Relaxed structures from a DFT study of interstitial Zn at the As core of the 90° Shockley partial in AlAs (F-43m)

They can include metastable forms and reference structures, such as a clean host or a free molecule. Learned potentials proposed many of the starting structures, and made any amorphous part.

The defect in the dipole's cell (Al288As288Zn, charge -3, net moment 1 μB), relaxed in r2SCAN:
577
Lattice="19.6482 -19.728 0.0167 22.0094 19.728 -0.0284 0 0 16.0645" pbc="T T T"
As 20.47 -16.863 0.035
Al 22.759 -16.03 0.028
As 15.699 -13.564 0.023
As 22.653 -13.569 0.015
Al 18.02 -12.74 0.02
As 10.989 -10.292 0.021
As 17.98 -10.276 0.012
Al 20.301 -9.456 0.008
As 20.319 -6.996 0.006
Al 15.698 -6.155 0.003
Al 22.639 -6.168 -0.001
Al 8.609 -6.139 0.018
As 8.517 -3.681 0.022
As 15.817 -3.697 -0.001
As 22.735 -3.711 0.001
As 36.263 -3.747 0.016
Al 3.826 -2.882 0.023
Al 18.172 -2.872 0.006
As 18.52 -0.428 0.004
As 38.303 -0.426 0.026
Al 7.948 0.397 0.042
Al 20.832 0.424 0.008
As 35.509 2.824 0.03
As 21.197 2.873 -0.005
Al 30.637 3.564 0.02
Al 23.542 3.694 -0.01
Al 37.817 3.696 0.016
Al 16.703 3.773 -0.006
As 30.662 6.067 -0.002
As 16.763 6.218 -0.009
As 23.648 6.157 -0.008
Al 32.997 6.936 0.003
Al 19.065 7.013 -0.009
Al 25.985 6.962 -0.01
As 26.01 9.429 -0.009
As 19.069 9.467 -0.008
Al 14.464 10.241 -0.002
Al 28.34 10.246 -0.008
Al 21.379 10.272 -0.009
As 14.43 12.678 0.021
As 21.328 12.731 -0.007
As 28.304 12.718 -0.011
Al 16.71 13.537 -0.005
Al 23.639 13.545 -0.008
As 23.528 16.005 -0.006
Al 18.882 16.842 0.003
Al 31.812 -3.034 0.069
As 3.491 -0.431 0.098
Al 1.165 0.408 0.059
Al 35.956 0.359 0.094
Al 13.963 0.629 0.25
As 32.155 -0.661 0.337
Al 11.647 0.616 1.363
As 12.241 -3.585 1.863
As 28.684 -0.468 1.883
As 10.981 2.943 1.924
As 17.015 -16.854 2.038
Al 19.316 -16.023 2.037
As 19.195 -13.563 2.024
As 26.085 -13.529 1.992
Al 14.485 -12.778 2.028
Al 21.502 -12.741 2.019
As 14.476 -10.29 2.018
As 21.455 -10.283 2.013
As 28.346 -10.277 1.989
Al 16.81 -9.456 2.021
Al 23.76 -9.451 2.009
Al 30.659 -9.507 1.992
Al 9.831 -9.418 2.029
As 30.639 -7.082 1.986
As 16.838 -6.985 2.023
As 23.77 -6.999 2.005
As 9.836 -6.922 2.023
Al 19.175 -6.165 2.016
Al 26.081 -6.187 1.994
Al 12.181 -6.07 1.955
As 5.044 -3.693 2.035
As 19.289 -3.703 2.022
As 26.148 -3.733 1.986
Al 21.628 -2.868 2.011
Al 28.457 -2.931 1.97
Al 35.129 -2.888 2.025
Al 14.676 -2.818 1.989
As 34.701 -0.495 1.986
As 21.929 -0.414 2.019
Al 17.507 0.418 2.039
Al 24.274 0.415 2.002
Al 39.374 0.414 2.034
As 4.256 2.86 2.012
As 17.777 2.878 2.005
As 24.687 2.863 2.003
Al 34.222 3.54 2.02
Al 20.089 3.708 2.016
Al 27.063 3.663 1.993
Al 6.512 3.753 1.968
Al 13.248 3.807 1.968
As 27.15 6.135 2.003
As 34.162 6.057 2.006
As 13.308 6.243 1.995
As 20.19 6.17 2.005
Al 29.502 6.93 2.013
Al 8.731 7.015 1.955
Al 15.615 7.008 2.002
Al 22.511 6.98 2.011
As 22.533 9.445 2.005
As 29.522 9.423 2.004
As 15.615 9.451 2.009
Al 17.911 10.275 2.004
Al 24.856 10.258 2.009
As 17.862 12.726 2.008
As 24.82 12.727 2.005
Al 20.158 13.549 2.004
Al 27.14 13.568 2.003
As 20.045 16.002 2.007
Al 22.335 16.835 2.002
As 22.046 19.293 2.019
Al 32.927 -6.262 2.057
As 32.887 -3.838 2.103
Al 7.363 -2.804 2.066
As 15.24 -0.422 2.065
Al 4.687 0.415 2.074
As 31.778 2.736 2.056
As 7.06 -0.352 2.189
Al 30.991 0.358 2.174
As 11.781 -0.391 3.672
Al 11.189 -2.764 3.93
Al 27.653 0.397 3.889
Al 35.868 0.374 3.947
As 20.477 -16.86 4.04
Al 22.77 -16.03 4.037
As 15.706 -13.565 4.029
As 22.651 -13.574 4.025
Al 18.025 -12.741 4.028
Al 24.945 -12.745 4.015
As 10.996 -10.284 4.031
As 17.986 -10.279 4.023
As 24.89 -10.297 4.012
Al 20.305 -9.457 4.02
Al 27.192 -9.492 3.999
Al 13.317 -9.409 4.015
As 27.171 -7.059 4.002
As 20.328 -6.998 4.017
As 13.326 -6.918 3.995
Al 29.484 -6.326 3.989
Al 22.644 -6.163 4.012
Al 15.682 -6.126 4.028
Al 8.682 -6.024 4.035
As 29.462 -3.917 3.963
As 15.77 -3.658 4.038
As 22.748 -3.708 4.01
As 36.259 -3.735 4.041
As 8.712 -3.507 4.044
Al 3.807 -2.89 4.034
Al 18.148 -2.852 4.025
Al 25.073 -2.885 4
As 3.488 -0.434 4.031
As 25.342 -0.43 4.018
As 38.245 -0.419 4.025
Al 1.173 0.412 4.025
Al 14.071 0.398 4.037
As 28.236 2.814 4.001
As 35.515 2.841 4.008
As 14.332 2.872 3.963
As 21.224 2.872 4.023
As 7.583 3.01 4.003
Al 16.633 3.696 4.004
Al 23.578 3.679 4.041
Al 37.829 3.696 4.002
Al 9.881 3.789 3.956
As 30.666 6.09 4.038
As 9.874 6.233 3.958
As 16.732 6.156 4.007
As 23.669 6.151 4.02
Al 33.007 6.948 4.009
Al 12.17 7.031 3.999
Al 19.037 6.983 4.012
Al 26.011 6.951 4.032
As 19.056 9.443 4.011
As 26.038 9.435 4.018
As 12.156 9.465 4.001
Al 14.464 10.248 4.02
Al 21.366 10.262 4.013
Al 28.366 10.288 4.013
As 14.431 12.684 4.043
As 21.322 12.721 4.011
As 28.365 12.781 4.007
Al 16.709 13.545 4.019
Al 23.631 13.54 4.01
As 23.516 15.998 4.007
Al 18.88 16.852 4.012
Al 31.7 -3.05 4.097
As 18.518 -0.408 4.088
Al 20.857 0.421 4.053
Al 30.655 3.599 4.055
Al 8.065 0.612 4.284
As 31.193 -0.638 4.46
Al 10.379 0.608 5.394
As 28.964 -0.631 5.672
As 10.997 2.941 5.942
As 17.011 -16.846 6.041
Al 19.317 -16.024 6.045
As 19.194 -13.563 6.038
As 26.08 -13.529 6.038
Al 14.541 -12.719 6.033
Al 21.502 -12.746 6.034
As 21.45 -10.287 6.029
As 28.345 -10.276 6.009
As 14.502 -10.247 6.02
Al 23.755 -9.459 6.018
Al 30.652 -9.481 6.025
Al 9.836 -9.414 6.037
Al 16.832 -9.439 6.029
As 16.854 -6.978 6.021
As 23.76 -7.01 6.019
As 30.624 -7.049 6.027
As 9.837 -6.92 6.039
Al 19.186 -6.163 6.023
Al 26.069 -6.203 6.011
Al 12.181 -6.065 6.022
As 26.108 -3.76 6.018
As 5.019 -3.721 6.034
As 19.298 -3.708 6.016
As 12.233 -3.578 6.023
Al 28.424 -3.036 5.966
Al 21.634 -2.872 6.023
Al 35.099 -2.895 6.038
Al 7.326 -2.822 6.037
As 21.98 -0.43 6.025
As 34.857 -0.432 6.011
Al 39.406 0.427 6.002
As 24.736 2.823 6.041
As 32.018 2.847 6.028
As 4.24 2.866 6.037
As 17.749 2.871 6.019
Al 13.281 3.742 5.981
Al 20.075 3.693 6.022
Al 34.342 3.704 6.011
Al 6.508 3.751 6.036
As 27.177 6.086 6.042
As 13.301 6.195 5.996
As 20.182 6.159 6.019
As 34.231 6.173 6.016
Al 29.512 6.942 6.045
Al 8.731 7.012 5.976
Al 15.605 6.989 6.013
Al 22.504 6.972 6.022
As 15.615 9.435 6.018
As 22.528 9.438 6.019
As 29.525 9.432 6.025
Al 24.851 10.249 6.021
Al 17.91 10.271 6.019
As 17.869 12.724 6.021
As 24.81 12.715 6.017
Al 27.128 13.549 6.012
Al 20.163 13.555 6.017
As 20.056 16.012 6.013
Al 22.346 16.845 6.016
As 22.093 19.308 6.016
Al 32.919 -6.236 6.057
As 32.853 -3.794 6.1
Al 14.639 -2.791 6.064
As 6.773 -0.421 6.111
Al 4.505 0.404 6.077
Al 17.337 0.426 6.078
Al 24.335 0.352 6.105
Al 27.132 3.589 6.051
As 14.955 -0.343 6.188
Al 32.55 0.417 6.18
As 10.233 -0.41 7.686
Al 10.831 -2.792 7.942
As 22.65 -13.571 8.045
As 15.72 -13.539 8.048
Al 18.037 -12.729 8.048
Al 24.935 -12.709 8.032
As 17.986 -10.267 8.043
As 24.892 -10.268 8.03
Al 20.304 -9.456 8.039
Al 27.2 -9.469 8.016
Al 13.342 -9.415 8.033
As 20.315 -7 8.037
As 27.182 -7.033 8.024
As 13.363 -6.945 8.009
Al 22.632 -6.179 8.031
Al 29.484 -6.241 8.032
Al 15.709 -6.142 8.032
As 29.457 -3.808 8.033
As 15.825 -3.688 8.027
As 22.724 -3.734 8.026
As 36.266 -3.724 8.036
Al 18.181 -2.868 8.03
Al 25.023 -2.835 8.018
As 25.585 -0.487 7.971
As 18.539 -0.425 8.022
As 38.324 -0.412 8.008
Al 20.863 0.41 8.013
Al 29.172 0.376 7.975
Al 36.014 0.448 7.971
As 28.488 2.781 8.006
As 7.647 2.875 8.017
As 21.218 2.865 8.025
As 35.543 2.892 8.026
As 14.414 3.024 8.015
Al 23.575 3.673 8.027
Al 37.856 3.724 8.025
Al 9.898 3.776 7.955
Al 16.698 3.771 8.028
As 23.658 6.143 8.028
As 30.739 6.128 8.044
As 9.868 6.219 7.981
As 16.762 6.214 8.027
Al 26.001 6.935 8.033
Al 12.171 7.008 8.005
Al 19.061 7.014 8.026
Al 33.053 7 8.03
As 12.157 9.448 8.011
As 26.017 9.411 8.029
As 19.07 9.468 8.028
Al 14.463 10.24 8.022
Al 28.341 10.246 8.036
Al 21.377 10.278 8.026
As 14.436 12.679 8.026
As 21.331 12.737 8.026
As 28.305 12.718 8.027
Al 16.712 13.549 8.023
Al 23.64 13.552 8.025
As 23.53 16.011 8.025
Al 18.891 16.852 8.014
As 20.463 -16.861 8.061
Al 22.756 -16.031 8.058
As 11.012 -10.245 8.051
Al 8.61 -6.139 8.052
As 8.518 -3.681 8.057
Al 3.829 -2.879 8.055
Al 31.701 -2.915 8.08
As 3.491 -0.428 8.126
Al 1.165 0.412 8.08
Al 7.947 0.399 8.078
Al 30.827 3.649 8.054
As 31.517 -0.448 8.179
Al 13.961 0.629 8.285
Al 11.647 0.616 9.399
As 12.244 -3.583 9.896
Al 24.338 0.339 9.885
As 26.085 -13.523 10.025
As 21.445 -10.295 10.047
As 28.348 -10.264 10.023
Al 23.749 -9.473 10.045
Al 30.657 -9.477 10.033
As 23.74 -7.032 10.042
As 30.636 -7.041 10.033
Al 19.18 -6.158 10.047
Al 26.043 -6.231 10.037
Al 32.934 -6.237 10.036
Al 12.184 -6.067 9.989
As 26.052 -3.808 10.027
As 32.89 -3.802 10.024
Al 28.33 -2.992 10.039
Al 21.625 -2.868 10.028
Al 35.13 -2.875 10.041
Al 14.681 -2.817 10.019
As 28.229 -0.568 10.004
As 21.952 -0.424 10.022
As 35.008 -0.405 9.987
Al 39.38 0.432 10.04
As 24.748 2.808 10.005
As 4.252 2.864 10.046
As 10.979 2.944 9.958
As 17.777 2.875 10.033
Al 27.158 3.556 10
Al 20.089 3.701 10.032
Al 6.51 3.757 10.002
Al 13.246 3.808 10.001
As 27.186 6.062 10.013
As 13.307 6.245 10.028
As 20.188 6.166 10.033
As 34.239 6.173 10.04
Al 8.732 7.025 9.989
Al 15.614 7.01 10.033
Al 22.508 6.98 10.031
As 22.532 9.447 10.034
As 29.53 9.41 10.042
As 15.615 9.454 10.034
Al 17.91 10.281 10.034
Al 24.854 10.263 10.032
As 17.862 12.735 10.035
As 24.819 12.732 10.035
Al 20.158 13.557 10.032
Al 27.139 13.571 10.038
As 20.044 16.013 10.029
Al 22.335 16.842 10.029
As 22.047 19.3 10.038
As 17.009 -16.842 10.07
Al 19.315 -16.023 10.07
As 19.194 -13.564 10.059
Al 14.548 -12.716 10.064
Al 21.5 -12.749 10.053
As 14.503 -10.244 10.051
Al 9.836 -9.417 10.067
Al 16.831 -9.431 10.054
As 16.846 -6.967 10.055
As 9.839 -6.921 10.058
As 5.042 -3.689 10.07
As 19.287 -3.7 10.051
Al 7.362 -2.803 10.1
As 15.247 -0.422 10.092
Al 4.681 0.418 10.108
Al 17.517 0.413 10.06
Al 32.701 0.411 10.085
As 32.042 2.82 10.084
Al 34.358 3.704 10.06
Al 29.524 6.91 10.052
As 7.055 -0.35 10.223
Zn 29.892 -0.482 11.694
As 11.785 -0.392 11.707
As 24.901 -10.287 12.049
Al 27.205 -9.471 12.038
As 27.195 -7.033 12.041
As 13.326 -6.918 12.03
Al 22.628 -6.176 12.048
Al 29.501 -6.238 12.043
As 29.508 -3.802 12.032
As 22.71 -3.725 12.047
Al 25.028 -2.915 12.047
Al 11.191 -2.765 11.964
As 25.164 -0.456 12.046
Al 20.864 0.415 12.048
As 14.333 2.87 11.993
As 21.226 2.866 12.034
As 7.583 3.013 12.036
Al 16.634 3.696 12.031
Al 23.581 3.667 12.004
Al 9.881 3.793 11.989
As 23.67 6.142 12.027
As 9.875 6.237 11.99
As 16.731 6.158 12.038
Al 26.01 6.947 12.01
Al 12.17 7.037 12.03
Al 19.037 6.983 12.038
As 19.054 9.444 12.039
As 26.038 9.433 12.029
As 12.158 9.472 12.03
Al 14.465 10.262 12.037
Al 21.363 10.265 12.039
Al 28.366 10.285 12.039
As 14.43 12.701 12.038
As 21.317 12.726 12.04
As 28.365 12.779 12.038
Al 23.626 13.544 12.039
Al 16.709 13.56 12.042
As 23.508 16.003 12.039
Al 18.889 16.854 12.042
As 20.47 -16.858 12.078
Al 22.766 -16.029 12.073
As 15.72 -13.552 12.072
As 22.653 -13.571 12.062
Al 18.035 -12.737 12.069
Al 24.949 -12.738 12.051
As 10.996 -10.29 12.07
As 17.987 -10.276 12.059
Al 20.304 -9.46 12.056
Al 13.318 -9.409 12.053
As 20.316 -7.004 12.053
Al 15.681 -6.125 12.062
Al 8.682 -6.026 12.07
As 15.77 -3.658 12.071
As 36.26 -3.714 12.059
As 8.713 -3.508 12.078
Al 31.835 -3.061 12.081
Al 3.801 -2.887 12.067
Al 18.148 -2.854 12.055
As 3.475 -0.431 12.064
As 18.523 -0.41 12.112
As 38.316 -0.411 12.062
Al 1.155 0.413 12.063
Al 14.078 0.396 12.067
Al 27.436 0.375 12.138
Al 35.991 0.426 12.059
As 28.253 2.761 12.057
As 35.54 2.876 12.072
Al 30.724 3.494 12.087
Al 37.851 3.711 12.06
As 30.687 6.019 12.06
Al 33.013 6.939 12.051
As 32.124 -0.658 12.153
Al 8.064 0.614 12.316
Al 10.38 0.609 13.424
As 28.348 -10.274 14.044
Al 26.07 -6.203 14.049
As 26.126 -3.765 14.048
Al 28.41 -2.909 14.034
As 28.789 -0.517 13.992
As 10.999 2.941 13.972
As 17.752 2.871 14.046
As 24.687 2.861 14.044
Al 13.284 3.741 14.011
Al 20.077 3.691 14.038
Al 27.065 3.673 14.028
As 27.148 6.142 14.039
As 13.305 6.194 14.024
As 20.183 6.157 14.044
Al 29.506 6.921 14.047
Al 8.732 7.014 14.009
Al 15.605 6.999 14.042
Al 22.506 6.968 14.035
As 15.609 9.448 14.046
As 22.527 9.435 14.043
As 29.523 9.417 14.046
Al 24.849 10.247 14.037
Al 17.908 10.273 14.046
As 17.862 12.726 14.047
As 24.808 12.714 14.042
Al 27.125 13.549 14.04
As 17.007 -16.85 14.102
Al 19.313 -16.028 14.091
As 19.194 -13.566 14.079
As 26.082 -13.528 14.072
Al 14.524 -12.738 14.074
Al 21.501 -12.746 14.072
As 14.491 -10.264 14.057
As 21.451 -10.288 14.065
Al 23.756 -9.458 14.053
Al 30.653 -9.477 14.054
Al 9.832 -9.425 14.073
Al 16.822 -9.449 14.065
As 16.846 -6.987 14.058
As 23.76 -7.009 14.054
As 30.637 -7.044 14.053
As 9.836 -6.928 14.073
Al 32.944 -6.268 14.085
Al 19.177 -6.169 14.06
Al 12.179 -6.071 14.058
As 32.909 -3.848 14.111
As 5.016 -3.72 14.064
As 19.284 -3.713 14.057
As 12.233 -3.582 14.057
Al 21.617 -2.88 14.058
Al 35.128 -2.878 14.081
Al 7.324 -2.822 14.068
Al 14.639 -2.793 14.098
As 6.769 -0.42 14.142
As 21.905 -0.429 14.077
As 34.966 -0.412 14.094
Al 4.5 0.404 14.11
Al 17.344 0.425 14.106
Al 24.206 0.421 14.076
Al 39.397 0.423 14.083
As 31.974 2.777 14.125
As 4.24 2.866 14.07
Al 34.311 3.658 14.087
Al 6.508 3.752 14.069
As 34.212 6.135 14.062
Al 20.158 13.555 14.051
As 20.047 16.012 14.053
Al 22.339 16.843 14.054
As 22.086 19.307 14.065
As 14.961 -0.345 14.219
Al 32.607 0.376 14.271
As 10.234 -0.41 15.714
Al 27.687 0.4 15.923
As 13.352 -6.967 16.044
As 29.514 -3.798 16.033
Al 25.057 -2.878 16.046
Al 10.83 -2.793 15.972
As 25.347 -0.424 16.046
As 28.213 2.831 16.034
As 7.649 2.874 16.047
As 14.418 3.024 16.046
Al 9.9 3.773 15.985
As 9.87 6.215 16.011
Al 12.174 7 16.032
As 12.161 9.438 16.033
Al 24.937 -12.705 16.066
As 24.897 -10.262 16.063
Al 27.206 -9.465 16.051
Al 13.319 -9.444 16.069
As 27.2 -7.025 16.054
Al 29.504 -6.231 16.058
